Simulation summary

| Compound | Symmetry | System | Method | Remark | Result |
|---|---|---|---|---|---|
| tetragonal Sr-Rh-Zn compound SrRhZn(100) surface | P4/nmm | 11.2 Å slab | AM05 | doubtful | density of states within about 0.2 eV of the Fermi level 0.522 states/eV per atom |
| hexagonal barium palladium arsenide BaPdAs(11-20) surface | P-6m2 | 4.3 Å slab | DFT-PBEsol | doubtful | density of states within about 0.2 eV of the Fermi level 1.050 states/eV per atom |
| monoclinic hafnium selenide Hf3Se4(110) surface | C2/m | 13.7 Å slab | SCAN+rVV10 | - | density of states within about 0.2 eV of the Fermi level 0.465 states/eV per atom |
| orthorhombic Pu-Pt compound PuPt | Cmcm | - | DFT-r2SCAN | - | density of states within about 0.2 eV of the Fermi level 1.456 states/eV per atom; mean Fermi velocity 2.347 10⁵ m/s; spin polarisation near the Fermi level 66.98 %; largest spin moment on one atom 5.063 μB |
| tetragonal Cu-Al compound Cu2Al5(101) surface | I4/mmm | 8.3 Å slab | DFT-HSE06 | doubtful | density of states within about 0.2 eV of the Fermi level 0.317 states/eV per atom |
| monoclinic Nb-V-Mo compound NbV6Mo2(100) surface | C2/m | 9.1 Å slab | rev-vdW-DF2 | - | density of states within about 0.2 eV of the Fermi level 1.188 states/eV per atom |
| tetragonal Au-Cu compound AuCu4(110) surface | I4/m | 12.4 Å slab | DFT-PBEsol | - | density of states within about 0.2 eV of the Fermi level 0.349 states/eV per atom |
| orthorhombic Sr-Ga compound Sr2Ga3(001) surface | Cmcm | 6.5 Å slab | DFT (LDA) | - | density of states within about 0.2 eV of the Fermi level 0.736 states/eV per atom |
| VPd2Cu | P4/mmm | (110) surface, 7.7 Å film | DFT-HSE06 | - | density of states within about 0.2 eV of the Fermi level 0.474 states/eV per atom |
| Y-Ru-Cu compound Y5RuCu4 | - | film, in (110) orientation,, about 7 Å thick, with palladium in place of the outermost copper | optPBE-vdW | - | density of states within about 0.2 eV of the Fermi level 0.726 states/eV per atom |
| rhombohedral Hf2CSe(11-20) surface | R3m | 8.4 Å slab | HSE03 | - | density of states within about 0.2 eV of the Fermi level 0.237 states/eV per atom |
| WSi2C3 | Imm2 | (100) surface, 4.6 Å film | DFT-PBEsol | - | density of states within about 0.2 eV of the Fermi level 0.235 states/eV per atom |
| hexagonal zirconium ruthenium aluminum carbide Zr4RuAlC2(11-20) surface | P-6m2 | 6.5 Å slab | DFT-r2SCAN | doubtful | density of states within about 0.2 eV of the Fermi level 0.538 states/eV per atom |
| Co5Ni | P-62m | (10-10) surface, 11.1 Å film | DFT-HSE06 | doubtful: the run may have ended in a false, metastable or unconverged electronic or spin state | density of states within about 0.2 eV of the Fermi level 0.204 states/eV per atom; spin polarisation near the Fermi level -4.42 %; largest spin moment on one atom 2.177 μB |
| Hf2Nb2CN2 | Imm2 | - | DFT-PBEsol | - | density of states within about 0.2 eV of the Fermi level 0.391 states/eV per atom; shear modulus (Hill average) 143.9 GPa; Young's modulus (Hill average) 362.9 GPa; Poisson's ratio (Hill average) 0.261; longitudinal speed of sound in a polycrystal 6.371 km/s; transverse speed of sound in a polycrystal 3.623 km/s |
| tetragonal V-Mo compound V5Mo4(110) surface | I4/mmm | 12.9 Å slab | DFT-r2SCAN | - | density of states within about 0.2 eV of the Fermi level 0.912 states/eV per atom |
| hexagonal Sr-Zn-Ga compound Sr2Zn6Ga3(10-10) surface | P-62m | 6.7 Å slab | BEEF-vdW | doubtful | density of states within about 0.2 eV of the Fermi level 0.543 states/eV per atom |
| ScAgCuIn | F-43m | - | AM05 | - | density of states within about 0.2 eV of the Fermi level 0.383 states/eV per atom; mean Fermi velocity 5.953 10⁵ m/s |
| monoclinic niobium titanium carbide Nb2Ti3C5 | C2/m | - | v2-sregTM | - | density of states within about 0.2 eV of the Fermi level 0.283 states/eV per atom |
| V3Cr4 | R3m | (11-20) surface, 4.0 Å film | r2SCAN+rVV10 | - | density of states within about 0.2 eV of the Fermi level 1.422 states/eV per atom |
| hexagonal Hf-Pd-In compound HfPdIn(10-10) surface | P-62m | 6.6 Å slab | DFT (LDA) | - | density of states within about 0.2 eV of the Fermi level 1.025 states/eV per atom |
| orthorhombic Eu-Ir-Sn compound EuIrSn2 | Cmcm | - | PBEsol+SOC | - | density of states within about 0.2 eV of the Fermi level 1.691 states/eV per atom; largest spin moment on one atom 6.452 μB; largest orbital moment on one atom, in size 0.383 μB |
| orthorhombic Ti-Co-Al compound TiCoAl(001) surface | Cmcm | 6.0 Å slab | HSE12s | - | density of states within about 0.2 eV of the Fermi level 0.445 states/eV per atom |
| monoclinic Ti-Pt-Zn compound TiPt2Zn2(100) surface | C2/m | 9.2 Å slab | DFT-PBEsol | - | density of states within about 0.2 eV of the Fermi level 0.719 states/eV per atom |